First-principles data

formula & theory & remark & effective workfunction Φ_eff [eV] \\
\hline
crystalline Mo₃WN₄/a-HfO₂ & r²SCAN & a learned potential made the glass; this method failed its lab check & 4.451 \\